formula; symmetry; case; method; remark; result
KRb3AuICl2; Pm; -; HSE06; doubtful: it includes the strain energy of another functional's geometry; energy of mixing from Rb4AuICl2 and K4AuICl2 in the P2/m structure 1.831 meV/atom
Rb2AlF6; P-3m1; -; r2SCAN; -; "elastic constant C33 41.65 GPa; elastic constant C44 14.35 GPa; Poisson's ratio (Hill average) 0.305; longitudinal speed of sound in a polycrystal 3.691 km/s; transverse speed of sound in a polycrystal 1.954 km/s; elastic Debye temperature 261.7 K"
Cd2GeS4; I-4, tetragonal; -; HSE06; -; volume 24.3 Å³ per atom
KTaN2; I-42d, tetragonal; -; r2SCAN; -; hole mass (harmonic mean over directions) 0.968 m_e
Ag2ZnSnS2Te2; Fmm2, orthorhombic; -; r2SCAN+SOC; -; calculated band gap 0.00 eV
YScO4; Cm, monoclinic; -; SOGGA; -; "mean electronic relative permittivity 4.618; long-wavelength refractive index (mean over directions) 2.149"
CaMgK2I6; Pm; -; rVV10; -; lowest optical phonon at the zone centre (negative if imaginary) 26.06 cm⁻¹
Ti2RhNi; P4/mmm, tetragonal; -; PET-OMat-S (machine-learned potential); -; bulk modulus 169 GPa
ZnBi2ZrO6; R3; -; SevenNet-0 (machine-learned potential); -; lowest optical phonon at the zone centre (negative if imaginary) 74.96 cm⁻¹
Bi2CrAlO6; R3, rhombohedral; lattice parameters set to Bi2CrGaO6 values; HSE06; without LO-TO splitting; highest zone-center phonon frequency 705 cm⁻¹
MgY3N; Pm-3m, cubic; +3% (001) biaxial strain; LDA (VWN); -; calculated band gap 0.00 eV
Zr3As4; I-43d, cubic; -; PBEsol; -; formation energy -1.01 eV per atom